{"formula": "tetragonal AlYLa2O6", "sg": "P4/mmm, No. 123", "xc": "HSE03", "calculated bandgap [eV]": 2.99}
{"formula": "rhombohedral PtCaSr3O6", "sg": "R-3c, No. 167", "xc": "MS2", "calculated bandgap [eV]": 2.71}